Simulation summary

[HSE12s] NbNi2Sn(110) surface (space group #225), 13.0 Å film: density of states within about 0.2 eV of the Fermi energy = 0.424 states/eV per atom
[DFT (PBEsol)] BaIr4In6 (space group I-42m), (100) surface, 10.5 Å film: density of states within about 0.2 eV of the Fermi energy = 0.699 states/eV per atom